Simulation summary

initially bare Cu(110), then modified (added Cl: 8.4 per nm²), recoil ejection of Cl from the surface, kick along the outward normal to the Cl atom, which has 2 Cl-Cu bonds to the surface and is outermost, 0.72 nm² cell at 0 K
functional: r2SCAN
mean length of its Cl-Cu bonds to the surface (before the kick): 2.21 Å
Bader charge of the kicked Cl (before the kick): -0.49 e
mean Bader charge of the Cu bonded to it (before the kick): 0.30 e